Computed values

Formula, Space group, experiment, Functional, Remark, Result
Mo0.25W0.75Se2/indium monoselenide van der Waals heterostructure, -, -, r²SCAN+rVV10 with HSE06 band edges, this method failed a lab check: barrier for holes, valence band offset ΔEv (positive if lower in Mo0.25W0.75Se2) -1.09 eV
fcc aluminum (110)/cubic CsHgF3 (110) junction, -, -, r²SCAN+rVV10, this method failed a lab check: work of separation, work of interfacial separation 2.20 J/m2
aluminum oxychloride/Mo0.75W0.25Se2 van der Waals heterostructure, -, -, HSE06 with r²SCAN's spin-orbit shift, -, calculated band gap Eg of Mo0.75W0.25Se2 1.78 eV; calculated band gap Eg of AlOCl 7.51 eV
fcc gold (111)/α-BiTaO4 (010) junction, -, -, r²SCAN+rVV10, -, shortest interfacial contact distance 3.20 Å; interface dipole 0.905 eV
tetragonal tellurium dioxide (100)/tetragonal Zr3GeO8 (001) heterostructure, -, -, r²SCAN+rVV10 with HSE06 band edges, -, valence band offset ΔEv (positive if lower in Zr3GeO8) 1.72 eV; conduction band offset ΔEc (positive if lower in Zr3GeO8) 0.130 eV
P21/c NdS2(100) on F-43m GaAs(100), -, -, r²SCAN+rVV10 with HSE06 band edges, 4f levels left out, valence band offset ΔEv (positive if lower in GaAs) -1.11 eV; conduction band offset ΔEc (positive if lower in GaAs) -1.40 eV
columbite magnesium niobate (100)/titanium dioxide (101) (I41/amd) junction, -, -, r²SCAN+rVV10, -, work of interfacial separation 1.02 J/m2; shortest interfacial contact distance 1.85 Å; interface dipole -1.42 eV
P63mc CdBr2(0001) [4H polytype] on I-42d CuGaSe2(101), -, -, r²SCAN+rVV10, -, work of interfacial separation 0.179 J/m2; shortest interfacial contact distance 3.50 Å; interface dipole -0.0314 eV
"cubic potassium hexachloroplatinate (110)/cubic silicon (100) junction, lattice match 4", -, -, r²SCAN+rVV10, -, shortest interfacial contact distance 2.08 Å; interface dipole 0.711 eV
"D0a TaNi3 (100) deposited on hexagonal boron nitride (0001), lattice match 2", -, -, r²SCAN+rVV10 with HSE06 band edges, this method failed a lab check: a barrier's change between two metals on one substrate, n-type barrier height 2.33 eV; p-type barrier height 3.19 eV
rhombohedral Bi4Se3 (0001) deposited on cubic hafnium oxide (111), -, -, r²SCAN+rVV10 with HSE06 band edges, this method failed a lab check: a barrier's change between two metals on one substrate, n-type barrier height 1.54 eV; p-type barrier height 3.89 eV
trigonal barium zincate (01-12)/2H-AgAlO2 (10-10) heterostructure, -, -, r²SCAN+rVV10 with HSE06 band edges, -, valence band offset ΔEv (positive if lower in AgAlO2) -0.757 eV; conduction band offset ΔEc (positive if lower in AgAlO2) 0.347 eV
Fm-3m Co(111) on Pm-3m ZrRu(110), -, -, r²SCAN+rVV10, -, work of interfacial separation 4.31 J/m2; shortest interfacial contact distance 2.45 Å; junction contact potential 0.787 eV
I4/mmm TiAl3(101) on P42/mnm MgSb2O6(100), -, -, r²SCAN+rVV10 with HSE06 band edges, this method failed a lab check: a barrier's change between two metals on one substrate, n-type barrier height -0.320 eV; p-type barrier height 3.59 eV
rhombohedral RbTmO2 (0001)/hexagonal molybdenum ditelluride (0001) junction, -, -, r²SCAN+rVV10, -, work of interfacial separation 0.298 J/m2; shortest interfacial contact distance 3.98 Å; interface dipole -2.59 eV
"P63/mmc ScAl3C3(10-14) on P63mc GaN(10-10), fit 4", -, -, r²SCAN+rVV10, -, work of interfacial separation 2.47 J/m2; shortest interfacial contact distance 1.57 Å; interface dipole 0.00490 eV
antifluorite magnesium silicide (110)/rock-salt magnesium oxide (100) heterostructure, -, -, r²SCAN+rVV10 with HSE06 band edges, -, valence band offset ΔEv (positive if lower in MgO) 3.33 eV; conduction band offset ΔEc (positive if lower in MgO) -2.82 eV
Fm-3m Al(111) on P63/mmc Al5C3N(0001), -, -, r²SCAN+rVV10, -, shortest interfacial contact distance 2.11 Å; interface dipole 0.735 eV
R-3m SmSI(0001) on I-42d CuGaSe2(110), -, -, r²SCAN+rVV10 with HSE06 band edges, 4f levels left out, valence band offset ΔEv (positive if lower in CuGaSe2) -1.18 eV; conduction band offset ΔEc (positive if lower in CuGaSe2) 0.630 eV
cubic barium oxide (100)/rhombohedral Ba2NF (10-14) junction, -, -, r²SCAN+rVV10, -, work of interfacial separation 0.991 J/m2; shortest interfacial contact distance 2.70 Å; interface dipole -0.167 eV
orthorhombic copper monotelluride (001) deposited on monoclinic niobium pentoxide (001), -, -, r²SCAN+rVV10 with HSE06 band edges, this method failed a lab check: a barrier's change between two metals on one substrate, n-type barrier height 0.311 eV; p-type barrier height 3.80 eV
1T-PdTe2 (0001)/orthorhombic Y3GaO6 (110) junction, -, -, r²SCAN+rVV10, this method failed a lab check: work of separation, work of interfacial separation 0.449 J/m2
α2-Ti3Al (0001)/hexagonal LaCu2 (0001) junction, -, -, r²SCAN+rVV10, -, work of interfacial separation 3.44 J/m2; shortest interfacial contact distance 2.42 Å; junction contact potential 0.0497 eV
P63/mmc Zr(10-11) on Fm-3m SrS(100), -, -, r²SCAN+rVV10 with HSE06 band edges, this method failed a lab check: a barrier's change between two metals on one substrate, n-type barrier height 0.544 eV; p-type barrier height 2.87 eV
P63/mmc MnBi(10-10) on R-3m Al4C3(0001), -, -, r²SCAN+rVV10 with HSE06 band edges, this method failed a lab check: a barrier's change between two metals on one substrate, n-type barrier height 1.44 eV; p-type barrier height 0.699 eV
R-3m Ca2AsI(10-14) on P21/c La2SiO5(010), -, -, r²SCAN+rVV10, -, work of interfacial separation 0.801 J/m2; shortest interfacial contact distance 2.14 Å; interface dipole 0.318 eV
hexagonal molybdenum disulfide (0001)/tetragonal krypton difluoride (112) junction, -, -, r²SCAN+rVV10, -, work of interfacial separation 0.173 J/m2; shortest interfacial contact distance 2.96 Å; interface dipole -0.626 eV
titanium nitride (001)/bixbyite-structured indium oxide (110) interface, -, -, r²SCAN+rVV10, this method failed a lab check: a work of adhesion's change between two substrates, work of separation (WoS) 1.86 J/m2; work of adhesion (limited to the metal's work of cohesion) 1.86 J/m2; wetting angle 87.5 °
"Zn0.5Cd0.5Se/Zn0.1875Cd0.125Mg0.6875Se interface, coherently strained to (001)-oriented InP", -, -, HSE06 with spin–orbit coupling, -, conduction band offset ΔEc (positive if lower in Zn0.5Cd0.5Se) 0.615 eV; valence band offset ΔEv (positive if lower in Zn0.1875Cd0.125Mg0.6875Se) 0.539 eV; calculated band gap Eg of Zn0.5Cd0.5Se 1.75 eV; calculated band gap Eg of Zn0.1875Cd0.125Mg0.6875Se 2.90 eV
silver (100)–single-layer molybdenum disulfide interface, -, -, r²SCAN+rVV10 with HSE06 band edges, "this method failed a lab check: a barrier's change between two contacts, against spectra", n-type barrier height 0.412 eV; p-type barrier height 1.67 eV
gupeiite (triiron silicide), -, "density = 7.191 g/cm³ (single crystal, 293 K)", r2SCAN, -, density ρ 7.31 g cm⁻³; energy relative to the most stable decomposition products 15 meV atom⁻¹; cohesion energy 4.87 eV/atom; density of states at the Fermi level 0.69 per eV per atom
Ni9SnSi2, P4/mmm, -, r2SCAN, the magnetic order is undecided, total magnetic moment per atom 0.0 μ_B/atom